First-principles data

ClK2ORb [P4/mbm]; mBJ; median photon energy hν for optical transitions: 12.34 eV
K2O6TeTi [Fm-3m]; mBEEF; median photon energy hν for optical transitions: 6.067 eV